Simulation summary

Crystal, Space group, Method, Result
Cs3F9K2Pu, P-3m1, r²SCAN, minimum plutonium–fluorine bond distance d_min 2.16 Å; minimum potassium–fluorine bond distance d_min 2.52 Å; minimum cesium–fluorine bond distance d_min 2.86 Å
Co4Ge2Zr, P42/mnm, r²SCAN, elastic constant C11 216 GPa; elastic constant C12 181 GPa; elastic constant C13 122 GPa; elastic constant C33 266 GPa; elastic constant C44 91.7 GPa; elastic constant C66 84.2 GPa